r²SCAN run on AsGa, W_i center, neutral finished: separation between the tungsten atom and each of its 4 nearest gallium atoms = 2.56 Å, spring constant along the W–Ga axis for each of the 4 nearest Ga atoms = 5.5 eV/Å², separation between the tungsten atom and each of its 6 nearest arsenic atoms = 2.87 Å, spring constant along the W–As axis for each of the 6 nearest As atoms = 2.6 eV/Å²
LC-ωPBE-D3(BJ)/SMD//B3LYP-D4 run on HCl-induced rupture of the Zn–O bond of Zn(OH)(H2O)2–OZn(OH)(H2O)2 in aqueous medium (cluster representing an oxide of In, Ga, Zn or Sn, like IGZO or ITO), 3 further explicit waters, etchant at 1 mol/L, its parts already together, an alternative to the lowest path found, a path on which the metal first binds the new group (remark: this method missed its lab check; rough, as a constrained structure stands in for a saddle; the metal has fewer neighbors than in many solids, so may react far more easily than its film; the metal may hold too few waters; ωB97M-V's barriers on metals are below measured ones; forms with a further bridge, which can be much lower, were left out) finished: Gibbs free energy barrier at 25 °C (largest rise from the reactants or any preceding minimum) = 55.9 kJ/mol
r²SCAN run on amorphous In-Ga oxide (In:Ga = 2:1), 24 Ga atoms, defect-free, quenched sample 1 (remark: not checked against measurements; a learned potential made the glass) finished: initial-state σ(ΔE_B) of Ga 1s across atoms = 0.18 eV, lowest initial-state Ga 1s BE shift relative to the site average = -0.34 eV, largest positive deviation of the initial-state Ga 1s core-electron binding energy (CEBE) from its mean over the atoms = 0.32 eV
r2SCAN+rVV10 in VASP run on NH on the bare molybdenum (110) surface, coverage 0.89 per nm², intact (remark: this method missed its lab check) finished: adsorbate binding energy E_b (more negative = stronger binding) = -5.98 eV
r²SCAN run on a-InGaZnO4 cooled at a rate of 3 × 10¹² K/s, O atom (bonded to 1 Ga and 3 Zn; 3.16 Å from the defect) at an O vacancy holding one H (charge +1; as H on metal; the missing O was bonded to 2 Ga and 1 Zn; nearest metals Ga at 1.7 Å, Zn at 1.8 Å, Ga at 2.1 Å, Zn at 3.6 Å and In at 3.6 Å) (remark: such values missed their lab check; a learned potential made the glass; includes a lasting rearrangement of the glass) finished: ¹⁷O quadrupolar coupling constant C_Q = -2.30 MHz, EFG asymmetry parameter η = 0.60
HSE06 run on fluorite CaF2, Cr_Ca center (remark: this charge state isn't settled) finished: distance between Cr and its nearest neighbor F in the 0 charge state = 2.11 Å, distance of the Cr atom from the lattice site, charge 0 = 0.00 Å, distance between Cr and its nearest neighbor F in the -1 charge state = 2.47 Å, distance of the Cr atom from the lattice site, charge -1 = 0.00 Å, distance between Cr and its nearest neighbor F in the -3 charge state = 2.54 Å, distance of the Cr atom from the lattice site, charge -3 = 0.72 Å
r2SCAN+rVV10 run on Si substituting for Co at the coincidence interface of B20 CoSi(001) with two sheets of graphene, substituting on the most open Co site, one antisite atom per 0.77 nm², matched at 4:15 surface cells, rotated by 15°, graphene strained by 0.8% and -3% (remark: not checked against measurements; an idealized interface, with no sites tried inside the graphene; may not be fully relaxed; the host has moments that may be an artifact; the interface was relaxed in a higher electronic state) finished: energy change on moving the solute from a substitutional site in bulk CoSi to the segregation site = -2.32 eV
r2SCAN+rVV10 run on bare (0001) face of ruthenium, reaction Hf(NMe2)4 → Hf(NMe2)3* + NMe2* (Hf(NMe2)4 = tetrakis(dimethylamido)hafnium) at a full inhibitor layer of diethyl sulfide (bound by Et2S → C2H5S* + C2H5*; 2.5 per nm²), 1.57 nm² cell (remark: an unconfirmed saddle; the inhibitors move aside, over an unknown barrier) finished: transition-state Hf–N distance (reacting atoms) = 3.08 Å, transition-state N–Ru distance (reacting atoms) = 2.09 Å
HSE06 run on one F adatom on unsupported pentagonal single-layer PdS2 (remark: a hybrid suits the metal reservoir poorly; not checked against measurements) finished: formation energy of the neutral defect relative to gas-phase F2 = -0.75 eV
rev-vdW-DF2//r2SCAN+rVV10 run on RuCp2 adsorbed on chlorinated monoclinic HfO2(-111), with 2.3 terminal Cl and 6.9 bridging Cl per nm², coverage 0.76 per nm², intact (remark: not checked against measurements) finished: adsorbate binding energy E_b (more negative = stronger binding) = -0.43 eV
B3LYP-D4/C-PCM run on second transition state in the aqueous cleavage of the B-O bond of B(OH)F-OSi(OH)3 (a cluster model of borosilicate glass) by HF with H3O⁺, 3 further explicit waters, etchant at 1 mol/L, its parts already together, associative path; at this point: H transfer finished: B–O(leaving group) distance = 1.533 Å, imaginary frequency (absolute value) = 572 1/cm
ωB97X-D3(BJ) run on gaseous GaCl2(NC4H8), name: dichloro(pyrrolidino)gallium finished: Ga Hirshfeld charge = 0.52 e, Hirshfeld charge q(Cl) per atom = -0.21 e, Hirshfeld charge on the pyrrolidino ligand = -0.11 e
RPBE on rescaled r2SCAN geometries run on single O atom inserted into amorphous MoN, in one cell, at the most stable site, with nearby atoms Mo 2.10, Mo 2.12, Mo 2.21, Mo 2.25, Mo 2.37 Å away, without zero-point energy (remark: not checked against measurements; a most stable site has a host atom moved to another place, and a lower one may have been missed; a learned potential made the glass) finished: dissolution energy per atom from gaseous triplet O2 at the most stable site = -2.33 eV
a collision-limit estimate on ωB97M-V//PBE0-D3(BJ) run on the gas-phase reaction Ni(CO)3(PF3) → Ni(CO)3 + PF3 (remark: not checked against measurements) finished: log10 of an upper bound on the high-pressure rate constant in s⁻¹ at 200 °C = 7.2, log10 of an upper bound on the high-pressure rate constant in s⁻¹ at 300 °C = 9.2, log10 of an upper bound on the high-pressure rate constant in s⁻¹ at 400 °C = 10.6
PBEsol run on CoSi2, type-B ledge (close-packed, with a triangular microfacet as its riser) on the (111)-oriented surface, fluorite structure, unreconstructed, terrace ending in a whole Si-Co-Si layer, one layer high, from the vicinal (553) surface with terraces 14.1 Å wide, lowest-energy edge termination in PBEsol at midway chemical potentials, whose least coordinated atom is Co with 6 neighbours, stoichiometric (remark: the same calculation in r2SCAN+rVV10 missed its lab check) finished: step energy per repeat unit along the edge = 649 meV, step energy per unit length = 172.8 meV/Å
PBEsol on r2SCAN+rVV10 geometries run on M-phase (P21/c) ZrO2 (-111) film with 5 layers of metal ions and vacuum on both sides, with 2 × (O replaced by NH) on each face per 44 Å² cell (remark: not checked against measurements; sensitive to the arrangement of H) finished: magnitude of the vacuum-level step across the film = 0.00 eV